{"formula": "antipolar o-HfO₂ (Pbca) with 3.12% Mg cation substitution compensated by 1.56% vacancies on the O sublattice", "case": "ε_xx = ε_yy = +1% referred to the polar phase's (111) plane, this phase's own lowest-energy orientation, one SQS realization, Hf₃₁MgO₆₃", "xc": "HSE06 on r2SCAN+rVV10 geometries", "remark": "not checked against measurements", "calculated band gap (counting any defect levels) [eV]": 5.44}
{"formula": "P42/nmc tetragonal HfO₂ containing 3.12% aluminum and 3.12% niobium on the metal sites", "case": "stress-free, Hf₃₀AlNbO₆₄ SQS supercell, one configuration", "xc": "HSE06 on r2SCAN+rVV10 geometries", "remark": "not checked against measurements", "calculated band gap (counting any defect levels) [eV]": 4.93}
{"formula": "wurtzite GaN with Mg on 6.25% of the cation sites and compensating vacancies on 2.08% of the N sites", "case": "stress-free, one quasi-random Ga45Mg3N47 cell", "xc": "LDA", "remark": "the same calculation in HSE06 missed its lab check", "calculated band gap (counting any defect levels) [eV]": 0.87}
{"formula": "wurtzite ZnO", "case": "stress-free, space group P63mc", "xc": "HSE06 on r2SCAN+rVV10 geometries", "remark": "not checked against measurements; the wurtzite cell's phonons weren't tested", "calculated band gap [eV]": 2.57}